Simulation summary

* In₂GaP₃ (I4̄m2): DFT (PBE) electron effective mass 0.06 m_e
* rock-salt AgCl, under an applied pressure of 2 GPa: PBE+D3(BJ) electron effective mass 0.26 m_e [experiment: AgCl (Fm-3m) at ambient pressure: electron mass = 0.43 m_e (polaron)]
* InAlPSb (P3m1): r2SCAN meta-GGA electron effective mass 0.11 m_e
* ZnTe (F4̄3m), -3.6% equibiaxial strain in (001), other strain components zero: revPBE+D3(BJ) electron effective mass 0.11 m_e [experiment: unstrained ZnTe (F-43m): electron mass = 0.12 m_e (weighted average over directions)]
* zinc-blende SiGe, under an applied pressure of 1 GPa: optB86b-vdW electron effective mass 0.27 m_e
* cubic BAs, -2.4% (111) biaxial strain: GFN1-xTB (tight binding) electron effective mass 0.34 m_e
* MgGeO₃ ilmenite, under an applied pressure of 4 GPa: DFT (PBEsol) electron effective mass 0.34 m_e
* RbInTe₂ (I4/mcm): DFT-LDA electron effective mass 0.27 m_e
* InScN₂ (P4̄m2), in the InGaN₂ lattice: PW91+SOC electron effective mass 0.30 m_e
* anatase TiO₂, under an applied pressure of 5 GPa: GFN1-xTB (tight binding) (remark: doubtful) electron effective mass 0.98 m_e [experiment: TiO2 (anatase, I41/amd) at ambient pressure: electron mass = 1 m_e (approximate)]
* BN (F4̄3m): DFT-LDA electron effective mass 0.38 m_e
* zinc-blende SiC: DFT (PBEsol) electron effective mass 0.29 m_e [experiment: electron mass = 0.31 m_e (zincblende)]